Simulation summary

Task: estimate the TASK result for Cd2Hg3SSe4 (R3m).
Answer: direction-averaged hole mass mh (harmonic mean) 0.135 mₑ

Q: What does GGA-PBEsol give for Rb2LaYTe4 (#10)?
A: The direction-averaged hole mass mh (harmonic mean) is 0.403 mₑ, the Voigt–Reuss–Hill shear modulus is 16.15 GPa, the Young's modulus (Voigt–Reuss–Hill average) is 40.70 GPa, the Poisson's ratio from the Hill-averaged bulk and shear moduli is 0.260, the longitudinal wave speed cL in a polycrystal is 3.157 km/s and the polycrystalline transverse sound velocity is 1.798 km/s.

Q: What does PBEsol+D3 give for Al3PAs2 (#119)?
A: The direction-averaged hole mass mh (harmonic mean) is 0.272 mₑ.

Q: What does r2SCAN+D4 give for Tl2LiAgThO4 (#8)?
A: The direction-averaged hole mass mh (harmonic mean) is 0.720 mₑ.